First-principles data

Task: estimate the DFT (PBE) result for Sr6SiGeO2 (Pmma, no. 51) (Pmma configuration, 33% heteroatomic pairs).
Answer: formation energy -1.4 eV/atom

Task: estimate the MACE-MPA-0 (machine-learned potential) result for InGaS3 (P6_3/mmc, no. 194).
Answer: formation energy -0.5 eV/atom

Task: estimate the MACE-MPA-0 (machine-learned potential) result for NbSnS3Se (P3m1, no. 156) (remark: doubtful: it includes the strain energy of another functional's geometry).
Answer: formation energy -0.6 eV/atom

Q: What does DFT (PBEsol) give for ScTaO4 (Cmc21)?
A: The formation energy is -3.1 eV/atom.

Q: What does DFT (PBEsol) give for YCd2Si2 (P-3m1, no. 164)?
A: The formation energy is -0.2 eV/atom.

Q: What does PET-OMat-S+D3(BJ) (machine-learned potential) give for HfPtSe4 (P2/m, no. 10)?
A: The formation energy is -0.8 eV/atom.

Task: estimate the vdW-DF result for cubic Laves phase MgZn2.
Answer: formation energy -0.2 eV/atom
As measured, MgZn2 (ε) has a formation enthalpy of -32.7 kJ/mol.

Task: estimate the DFT (PBE) result for Ru2Ir (P-3m1, no. 164).
Answer: formation energy 0.0 eV/atom

Task: estimate the DFT (PBEsol) result for ScPb2NbO6 (Pmm2, no. 25).
Answer: formation energy -2.4 eV/atom

Q: What does PET-OMat-S (machine-learned potential) give for Ta3Nb4N7 (I4/mmm, no. 139) (I4/mmm configuration, 38% heteroatomic pairs)?
A: The formation energy is -1.0 eV/atom.

Task: estimate the DFT (r2SCAN) result for MnFe2Co3 (Pmmm) (remark: doubtful: it includes the strain energy of another functional's geometry).
Answer: formation energy 0.2 eV/atom

Q: What does LAK give for D022 TiAl3?
A: The formation energy is -0.4 eV/atom.
In the lab, TiAl3 (I4/mmm) shows a formation enthalpy of -149.6 kJ/mol (from fcc Al and alpha-Ti).